First-principles data

r2SCAN on r2SCAN+rVV10 geometries run on free-standing (110) slab of monoclinic (P21/c) Hf0.5Zr0.5O2 with 8 cation layers, Hf/Zr in alternate layers, double-sided adsorption, 1 HF per side, cell area 38 Å² (remark: not checked against measurements) finished: surface formation energy (mean of both faces, relative to the crystal and free HF at 0 K) = 0.5 J/m2, ΔE vs. bulk m-phase (P21/c) and free HF at 0 K = 159.4 meV per cation, energy of the uncleaved crystal above the bulk monoclinic phase (space group P21/c) = 0.3 meV per cation, adsorption energy per HF relative to the bare film (negative if favorable) = -2.484 eV
r2SCAN on r2SCAN+rVV10 geometries run on freestanding (211)-oriented antipolar Pbca HfO2 thin film with a thickness of 5 cation layers, indexed with a = 10.0 Å, b = 5.2 Å, c = 5.0 Å, clean slab biaxially strained by +1.5% (remark: not checked against measurements; it may have no barrier to the lower form; only metastable) finished: surface formation energy (mean of both faces, relative to the equally strained crystal) = 1.4 J/m2, E − E_bulk(monoclinic P21/c, unstrained) = 473.9 meV per cation, absolute value of the vacuum-level discontinuity across the film = 0.00 eV
PBEsol on r2SCAN+rVV10 geometries run on unsupported (100) thin film of fluorite-structured CeO2 (Fm-3m) with 6 cation layers, +2% in-plane biaxial strain, unpassivated (remark: not checked against measurements) finished: surface formation energy (mean of both faces, relative to the equally strained crystal) = 1.6 J/m2, energy relative to the bulk cubic (fluorite, Fm-3m) phase without strain = 567.7 meV per cation, energy of the equally strained crystal that it was cut from relative to the bulk cubic (fluorite, Fm-3m) phase without strain = 56.0 meV per cation, absolute value of the vacuum-level discontinuity across the film = 0.00 eV
r2SCAN on r2SCAN+rVV10 geometries run on isolated Al2O3(001) slab of 5 cation layers built from the θ phase (C2/m), indices in the a, b, c = 11.8, 2.9, 5.6 Å setting, adsorbate-free (remark: not checked against measurements) finished: surface formation energy (mean of both faces) = 1.9 J/m2, absolute value of the vacuum-level discontinuity across the film = 1.78 eV
one-shot HSE06 on r2SCAN+rVV10 orbitals and geometries run on substrate-free ZrO2 film 6 cation layers thick, cut parallel to the (001) plane of the non-polar Pbcn crystal, hkl in the 5.0 × 5.6 × 5.2 Å cell setting, 1 H2O/28 Å² adsorbed on each face (remark: the same calculation in r2SCAN+rVV10 missed its lab check; the Pbcn crystal isn't quite a minimum; it may have no barrier to the lower form; only metastable) finished: surface formation energy (mean of both faces, relative to the crystal and free H2O at 0 K) = 0.7 J/m2
one-shot HSE06 on r2SCAN+rVV10 orbitals and geometries run on a free-standing (10-10) film of 4 cation layers cut from hexagonal (P-3m1) La2O3, indexed on a 3.9 × 3.9 × 6.1 Å cell, 2×1 cell, with 5 H2O taken up on each face per 48 Å² cell (remark: the same calculation in r2SCAN+rVV10 missed its lab check) finished: surface formation energy (mean of both faces, relative to the crystal and free H2O at 0 K) = -0.9 J/m2
r2SCAN+rVV10 on rescaled PBEsol geometries run on Ni (space group Fm-3m), (301) surface, unreconstructed, vicinal to (100) (remark: not checked against measurements) finished: surface formation energy = 3.0 J/m2 [experiment: Ni (Fm-3m): mean surface energy 1.86 J/m²]
r2SCAN on r2SCAN+rVV10 geometries run on brookite TiO2(210) (Pbca, free-standing slab, 4 cation layers), hkl in the 9.2 × 5.4 × 5.1 Å cell setting, 4 HF/73 Å² adsorbed on each face (remark: not checked against measurements) finished: surface formation energy (mean of both faces, relative to the crystal and free HF at 0 K) = -0.5 J/m2, adsorption energy per HF relative to the bare film (negative if favorable) = -1.603 eV